HfZrCu (#12), (31-1) face | DFT (r2SCAN) | surface energy σ 2.06 J/m^2
TiTaN2 (#194), (20-21) face | DFT-PBEsol | surface energy σ 2.26 J/m^2
Be2AlF7 (#149), (11-20) face | DFT (r2SCAN) | surface energy σ 0.72 J/m^2
NaAuGa2Te4 (#82), (101) face | r2SCAN+rVV10 | surface energy σ 0.25 J/m^2